Computed values

## monoclinic HfO$_{2}$ (space group P2$_{1}$/c, No. 14), Re$_{Hf}$, M$_{tot}$ = 2 μ_B at q = -1, M$_{tot}$ = 3 μ_B at q = -2
r2SCAN meta-GGA results
remark: a lower electronic state was found; one charge is never the lowest (negative U); the spin is unsure; one vibration describes it poorly; the host also self-traps holes; such values missed their lab check
0 K emission peak width (FWHM) for capture of a VBM hole by the -2 charge state: 0.42 eV